Crystal; Symmetry; System; Functional; Remark; Result
Co2InGe2; P-3m1; -; DFT-r2SCAN; -; "electronic density of states near the Fermi level (within about 0.2 eV) 0.341 states/eV per atom; orientationally averaged unscreened plasma frequency 3.569 eV; intraband plasma energy for polarisation parallel to the basal plane 4.051 eV; ωp ∥ c 2.323 eV; mean ρ0 × λ over crystal directions 18.71 10⁻¹⁶ Ω m²; ab-plane ρ × λ 14.63 10⁻¹⁶ Ω m²"
ZrV2C; P63/mmc; -; SCAN+rVV10; -; electronic density of states near the Fermi level (within about 0.2 eV) 1.225 states/eV per atom
CoNi5; P4/mmm; +1.6% [110] uniaxial strain; r²SCAN+rVV10; -; "electronic density of states near the Fermi level (within about 0.2 eV) 1.071 states/eV per atom; spin polarization P close to the Fermi level -75.39 %; maximum local spin moment 1.988 μ_B"
Sc2HfAg; P4/mmm; -; DFT (LDA); doubtful; "electronic density of states near the Fermi level (within about 0.2 eV) 1.102 states/eV per atom; mean Fermi speed 2.652 10⁵ m/s"
ZnGeAs2; R3m; -; vdW-DF-cx; -; "electronic density of states near the Fermi level (within about 0.2 eV) 0.153 states/eV per atom; mean Fermi speed 4.430 10⁵ m/s"
ordered WNbSi1.5Ge0.5; Pm; -; mBEEF; -; electronic density of states near the Fermi level (within about 0.2 eV) 0.452 states/eV per atom
MgRhAgGa; F-43m; -; optB88-vdW; -; "electronic density of states near the Fermi level (within about 0.2 eV) 0.465 states/eV per atom; mean Fermi speed 7.239 10⁵ m/s"
Ta2NbIr; Ama2; -; DFT-HSE06; -; electronic density of states near the Fermi level (within about 0.2 eV) 0.259 states/eV per atom